Simulation summary

indium gallium oxide (amorphous, 3 In per 1 Ga), O atom (bonded to 4 In; 2.90 Å from the defect) at interstitial H (charge -1; as H on metal; nearest metals Ga at 1.5 Å, In at 2.3 Å, In at 2.5 Å, In at 3.3 Å and Ga at 3.4 Å) by r2SCAN (remark: not checked against measurements; a learned potential made the glass; usually not the lowest form at this charge; includes a lasting rearrangement of the glass; without the cell's charged background, about 0.2 eV higher per unit of positive charge; with the core hole its sign may differ) => O 1s BE shift (initial state only) vs. mean O BE of the defect-free film 0.20 eV, initial-state ΔBE(O 1s) vs. the same atom without the defect -0.01 eV
amorphous In-Ga-Zn oxide (In:Ga:Zn = 1:3:2), O atom (bonded to 1 In, 2 Ga and 1 Zn; 2.50 Å from the defect) at an O vacancy (charge 0; the missing O was bonded to 1 In and 3 Ga; nearest metals Ga at 1.4 Å, Ga at 1.5 Å, Ga at 2.4 Å, In at 2.4 Å and Ga at 3.2 Å) by r2SCAN (remark: not checked against measurements; a learned potential made the glass; with the core hole its sign may differ) => O 1s BE shift (initial state only) vs. mean O BE of the defect-free film 0.50 eV, initial-state ΔBE(O 1s) vs. the same atom without the defect 0.15 eV
amorphous InGaZnO₄, O atom (bonded to 2 Ga and 1 Zn; 2.63 Å from the defect) at an O vacancy holding two H (charge 0; as two H on metals; the missing O was bonded to 2 Ga and 1 Zn; nearest metals Ga at 1.7 Å, Ga at 1.9 Å, Zn at 2.0 Å, Zn at 3.8 Å and In at 3.9 Å) by r2SCAN (remark: not checked against measurements; a learned potential made the glass; with the core hole its sign may differ) => O 1s BE shift (initial state only) vs. mean O BE of the defect-free film 0.06 eV, initial-state ΔBE(O 1s) vs. the same atom without the defect 0.01 eV
amorphous In-Ga-Zn oxide (In:Ga:Zn = 5:1:3), O atom (bonded to 3 In; 2.22 Å from the defect) at an O vacancy (charge +2; the missing O was bonded to 4 In; nearest metals In at 2.2 Å, In at 2.4 Å, In at 2.4 Å, In at 2.4 Å and Zn at 3.6 Å) by r2SCAN (remark: not checked against measurements; a learned potential made the glass; without the cell's charged background, about 0.2 eV higher per unit of positive charge; with the core hole its sign may differ) => O 1s BE shift (initial state only) vs. mean O BE of the defect-free film 0.19 eV, initial-state ΔBE(O 1s) vs. the same atom without the defect 0.59 eV
amorphous In-Ga-Zn-O (In:Ga:Zn = 2:1:2), O atom (bonded to 1 In and 3 Zn; 3.74 Å from the defect) at interstitial H (charge -1; as a hydroxyl; nearest metals Zn at 2.4 Å, Zn at 2.4 Å, Zn at 2.6 Å, In at 2.9 Å and In at 3.0 Å) by r2SCAN (remark: not checked against measurements; a learned potential made the glass; it may ionize in a larger cell; metals trap two of the electrons, and in HSE06 such forms are almost never as stable as charge +1; includes a lasting rearrangement of the glass; without the cell's charged background, about 0.2 eV higher per unit of positive charge; with the core hole its sign may differ) => O 1s BE shift (initial state only) vs. mean O BE of the defect-free film -0.23 eV, initial-state ΔBE(O 1s) vs. the same atom without the defect -0.05 eV
amorphous In-Ga-Zn oxide (In:Ga:Zn = 5:1:6), O atom (bonded to 2 In and 1 Ga; 3.06 Å from the defect) at interstitial H (charge +1; as a hydroxyl; nearest metals Zn at 2.2 Å, Zn at 2.5 Å, In at 2.6 Å, In at 2.7 Å and Ga at 2.9 Å) by r2SCAN (remark: not checked against measurements; a learned potential made the glass; without the cell's charged background, about 0.2 eV higher per unit of positive charge; with the core hole its sign may differ) => O 1s BE shift (initial state only) vs. mean O BE of the defect-free film 0.20 eV, initial-state ΔBE(O 1s) vs. the same atom without the defect 0.06 eV
amorphous In-Ga-Zn-O (In:Ga:Zn = 3:1:2), O atom (bonded to 2 In and 1 Ga; 2.76 Å from the defect) at interstitial H (charge -1; as a hydroxyl; nearest metals Ga at 2.5 Å, In at 2.8 Å, Zn at 2.8 Å, Zn at 3.2 Å and Ga at 3.3 Å) by r2SCAN (remark: not checked against measurements; a learned potential made the glass; it may ionize in a larger cell; metals trap two of the electrons, and in HSE06 such forms are almost never as stable as charge +1; without the cell's charged background, about 0.2 eV higher per unit of positive charge; with the core hole its sign may differ) => O 1s BE shift (initial state only) vs. mean O BE of the defect-free film -0.13 eV, initial-state ΔBE(O 1s) vs. the same atom without the defect -0.02 eV
amorphous In-Ga-Zn-O (In:Ga:Zn = 10:1:1), O atom (bonded to 3 In and 1 Zn; 3.84 Å from the defect) at an O vacancy (charge +2; the missing O was bonded to 4 In; nearest metals In at 2.1 Å, In at 2.4 Å, In at 2.6 Å, In at 2.6 Å and Zn at 3.4 Å) by r2SCAN (remark: not checked against measurements; a learned potential made the glass; without the cell's charged background, about 0.2 eV higher per unit of positive charge; with the core hole its sign may differ) => O 1s BE shift (initial state only) vs. mean O BE of the defect-free film 0.50 eV, initial-state ΔBE(O 1s) vs. the same atom without the defect 0.14 eV
indium zinc oxide (amorphous, 1 In per 1 Zn), O atom (bonded to 1 In and 3 Zn; 3.08 Å from the defect) at an O vacancy holding one H (charge +1; as H on metal; the missing O was bonded to 3 In and 1 Zn; nearest metals Zn at 1.9 Å, In at 2.2 Å, In at 2.6 Å, In at 2.7 Å and Zn at 2.7 Å) by r2SCAN (remark: not checked against measurements; a learned potential made the glass; without the cell's charged background, about 0.2 eV higher per unit of positive charge; with the core hole its sign may differ) => O 1s BE shift (initial state only) vs. mean O BE of the defect-free film -0.28 eV, initial-state ΔBE(O 1s) vs. the same atom without the defect -0.03 eV
amorphous In₂O₃, O atom (bonded to 4 In; 3.97 Å from the defect) at interstitial H (charge -1; as H on metal; nearest metals In at 1.9 Å, In at 2.0 Å, In at 2.9 Å, In at 3.1 Å and In at 3.1 Å) by r2SCAN (remark: not checked against measurements; a learned potential made the glass; usually not the lowest form at this charge; without the cell's charged background, about 0.2 eV higher per unit of positive charge; with the core hole its sign may differ) => O 1s BE shift (initial state only) vs. mean O BE of the defect-free film 0.18 eV, initial-state ΔBE(O 1s) vs. the same atom without the defect -0.02 eV
amorphous In-Ga-Zn oxide (In:Ga:Zn = 4:1:1), O atom (bonded to 3 In and 1 Zn; 3.86 Å from the defect) at interstitial H (charge -1; as H on metal; nearest metals In at 1.8 Å, In at 2.1 Å, Zn at 2.2 Å, Zn at 2.8 Å and Ga at 3.0 Å) by r2SCAN (remark: not checked against measurements; a learned potential made the glass; the structure isn't a minimum in HSE06; usually not the lowest form at this charge; without the cell's charged background, about 0.2 eV higher per unit of positive charge; with the core hole its sign may differ) => O 1s BE shift (initial state only) vs. mean O BE of the defect-free film 0.12 eV, initial-state ΔBE(O 1s) vs. the same atom without the defect 0.02 eV
amorphous In-Ga-Zn oxide (In:Ga:Zn = 1:1:4), O atom (bonded to 1 In and 3 Zn; 3.37 Å from the defect) at an O vacancy (charge +2; the missing O was bonded to 1 In and 3 Zn; nearest metals In at 1.6 Å, Zn at 2.5 Å, Zn at 2.5 Å, Zn at 2.7 Å and Ga at 3.0 Å) by r2SCAN (remark: not checked against measurements; a learned potential made the glass; without the cell's charged background, about 0.2 eV higher per unit of positive charge; with the core hole its sign may differ) => O 1s BE shift (initial state only) vs. mean O BE of the defect-free film 0.15 eV, initial-state ΔBE(O 1s) vs. the same atom without the defect -0.18 eV